According to r2SCAN, Sc2MgIn9 [P4/mmm, no. 123] has a wavelength (dip in reflectance) of 420 nm and a reflectance (dip in reflectance) of 67 %.

At the r2SCAN level, ScIr2Zn [P4/mmm] shows a wavelength (dip in reflectance) of 400 nm and a reflectance (dip in reflectance) of 39 %.

At the r2SCAN level, Sc3NbN4 [Cmmm, no. 65] shows a wavelength (dip in reflectance) of 530 nm and a reflectance (dip in reflectance) of 12 %.

At the r2SCAN level, La2ScCu2 [P4/mbm, no. 127] shows a wavelength (dip in reflectance) of 460 nm and a reflectance (dip in reflectance) of 45 %.

At the r2SCAN level, ScRhPtIn [I-4m2, no. 119] shows a wavelength (dip in reflectance) of 410 nm and a reflectance (dip in reflectance) of 41 %.

At the r2SCAN level, SrRhCuSb2 [P4/nmm] shows a wavelength (dip in reflectance) of 520 nm and a reflectance (dip in reflectance) of 39 %.

At the r2SCAN level, Ni4AuZn3 [Pmma, no. 51] shows a wavelength (dip in reflectance) of 390 nm and a reflectance (dip in reflectance) of 42 %.

At the r2SCAN level, PtGaO4 [I41md, no. 109] shows a wavelength (dip in reflectance) of 620 nm and a reflectance (dip in reflectance) of 12 %.

According to r2SCAN, Ni2ZnSi [Fm-3m, no. 225] has a wavelength (dip in reflectance) of 530 nm and a reflectance (dip in reflectance) of 29 %.

At the r2SCAN level, YGeSe [P4/nmm, no. 129] shows a wavelength (dip in reflectance) of 440 nm and a reflectance (dip in reflectance) of 25 %.

According to r2SCAN, SrCoRuAs2 [I-4m2, no. 119] has a wavelength (dip in reflectance) of 410 nm and a reflectance (dip in reflectance) of 33 %.

According to r2SCAN, Ca3Pt2Sn4 [C2/m, no. 12] has a wavelength (dip in reflectance) of 550 nm and a reflectance (dip in reflectance) of 43 %.